With TASK, we obtain for O interstitial near the o-Hf0.5Zr0.5O2(100)/a-SiO2 interface (on the amorphous SiO2 side of interface 1 at 1.2 Å, 1 O + 1 Si neighbours in the +2 state and 1 Hf + 1 Si in the -2 state) (remark: one site in one model; a metastable level in HSE06; not converged with the cell's size; the same calculation in HSE06 missed its lab check) a transition level above valence band of orthorhombic Hf0.5Zr0.5O2 (-1/-2) of 1.75 eV.